First-principles data

crystal, symmetry, case, theory, remark, result
Au2ZnGa2, P-3m1, "(0001) surface, 15.8 Å film", GGA-PBEsol, -, density of states N(E) averaged over approximately EF ± 0.2 eV 0.331 states/eV per atom
AsGa₄NP₂, "Cm, No. 8", "C(N), 1-in-4 replacement", GGA-PBEsol, -, ΔE_sub 1.84 eV
CaCo₂In₉, "P6/mmm, No. 191", "Rh(Co), 1-in-6 replacement", PET-OMat-S (machine-learned potential), -, ΔE_sub -1.12 eV
InGaS2, P21/m, -, r2SCAN+D3(BJ)-ATM, -, heat of formation -0.65 eV atom⁻¹
Ca₂SnTe₃, "P3̄m1, No. 164", -, HISS, -, theoretical bandgap energy 1.97 eV
Ta2CN, P3m1, "(11-20) surface, 9.7 Å film", r2SCAN meta-GGA, -, nearest-neighbor distance averaged over all atoms 2.026 angstrom; slab thickness between the outermost nuclei 8.258 angstrom; minimum nearest-neighbour distance 1.981 angstrom
ordered Ta₀.₁₂₅Nb₀.₈₇₅, "I4/mmm, No. 139", "(1 0 0) facet, thickness t = 4.6 Å", GGA-PBEsol, doubtful, density of states N(E) averaged over approximately EF ± 0.2 eV 1.324 states/eV per atom
IrPt₃, "Pm3̄m, No. 221", -, GGA-PBEsol, -, heat of formation 0.08 eV atom⁻¹